{"compound": "MgZr3Ti2", "space_group": "P4/mmm", "system": "(110) surface, 4.3 Å film", "method": "EAM (force field)", "surface energy per unit area [J/m2]": 1.5}
{"compound": "PtNi3(010) surface", "space_group": "C2/m, No. 12", "system": "film thickness 6.5 Å", "method": "MACE-MPA-0 (machine-learned potential)", "surface energy per unit area [J/m2]": 2.3}
{"compound": "BaAuSn(11-20) surface", "space_group": "P-6m2, No. 187", "system": "film thickness 4.9 Å", "method": "HSE06", "remark": "doubtful: it includes the strain energy of another functional's geometry", "surface energy per unit area [J/m2]": 0.6}
{"compound": "Mg2Y3In", "space_group": "P4/mmm", "system": "(110) surface, 10.6 Å film", "method": "r²SCAN+D3(BJ)-ATM", "surface energy per unit area [J/m2]": 1.2}
{"compound": "Pd3AuZn4(110) surface", "space_group": "P4/mmm, No. 123", "system": "film thickness 10.2 Å", "method": "BEEF-vdW", "remark": "doubtful: it includes the strain energy of another functional's geometry", "surface energy per unit area [J/m2]": 1.0}
{"compound": "Hf3Fe2Cu(110) surface", "space_group": "P4/mmm, No. 123", "system": "film thickness 4.4 Å", "method": "SevenNet-0 (machine-learned potential)", "surface energy per unit area [J/m2]": 1.8}
{"compound": "Pd2SnP", "space_group": "Pnma", "system": "(100) surface, 13.8 Å film", "method": "r2SCAN", "surface energy per unit area [J/m2]": 1.0}
{"compound": "AgBi3O4Br2(110) surface", "space_group": "Amm2, No. 38", "system": "film thickness 5.9 Å", "method": "vdW-DF2", "remark": "doubtful: it includes the strain energy of another functional's geometry", "surface energy per unit area [J/m2]": 0.6}
{"compound": "Co2AgAl4(11-20) surface", "space_group": "R-3m, No. 166", "system": "film thickness 5.6 Å", "method": "PBEsol", "surface energy per unit area [J/m2]": 1.7}
{"compound": "Ca3Zn2Ge4(010) surface", "space_group": "C2/m, No. 12", "system": "film thickness 4.2 Å", "method": "HSE06", "remark": "doubtful: it includes the strain energy of another functional's geometry", "surface energy per unit area [J/m2]": 0.9}
{"compound": "Pt3Cu7", "space_group": "C2/m", "system": "(010) surface, 5.6 Å film", "method": "MEAM (force field)", "surface energy per unit area [J/m2]": 1.7}
{"compound": "NbSiC2", "space_group": "Pmn21", "system": "(100) surface, 6.3 Å film", "method": "r2SCAN", "surface energy per unit area [J/m2]": 2.0}
{"compound": "VAlO3(001) surface", "space_group": "P2_1/m, No. 11", "system": "film thickness 14.0 Å", "method": "PBEsol", "remark": "not the ground state", "surface energy per unit area [J/m2]": 0.6}
{"compound": "ordered Hg0.2Zn0.8Te(100) surface", "space_group": "Imm2, No. 44", "system": "film thickness 4.3 Å", "method": "r2SCAN", "surface energy per unit area [J/m2]": 0.2}
{"compound": "SrAs2O6(10-11) surface", "space_group": "P6_3/mcm, No. 193", "system": "film thickness 7.9 Å", "method": "MS-PBEl", "remark": "doubtful: it includes the strain energy of another functional's geometry", "surface energy per unit area [J/m2]": 0.6}
{"compound": "ordered AlP0.25As0.75(11-20) surface", "space_group": "P3m1, No. 156", "system": "film thickness 7.9 Å", "method": "r²SCAN+rVV10", "surface energy per unit area [J/m2]": 0.9}